DFT results

According to HSE06 on r²SCAN geometries, an O atom (bonded to 2 In, 1 Ga and 1 Zn; 3.45 Å from the defect) at an O vacancy (charge +2; the missing O was bonded to 2 In and 1 Zn; nearest metals In at 2.0 Å, In at 2.1 Å, Zn at 2.8 Å, Zn at 3.5 Å and Ga at 3.6 Å) in amorphous form of InGaZnO4 (remark: such values missed their lab check; a learned potential made the glass; includes a lasting rearrangement of the glass) has a ¹⁷O C_Q of 3.15 MHz. According to LDA, vacancy-compensated Ca-doped Pca2₁ Hf0.25Zr0.75O2, Ca on 3.12% of cation sites and vacancies on 1.56% of O sites (fully relaxed (zero stress), one Zr24Hf7CaO63 SQS realization, single ferroelectric domain, Voigt axes 1 ∥ long lattice vector and 3 ∥ P counted from fluorite) (remark: not checked against measurements) has a second-order elastic constant C11 of 391 GPa, a second-order elastic constant C22 of 385 GPa, a second-order elastic constant C33 of 376 GPa, a second-order elastic constant C23 of 133 GPa, a second-order elastic constant C13 of 132 GPa and a second-order elastic constant C12 of 164 GPa.